Compound  Space group  System  Functional  Remark  Result
LuF3  Pm-3m  neutral Cu interstitial, 32-atom cell  DFT-PBEsol  doubtful  theoretical largest energy gap near the Fermi level 2.134 eV
InGaZnO4  R3m  Cd substituting for In, 1 in 4  DFT-PBEsol  -  substitution energy E_sub 2.85 eV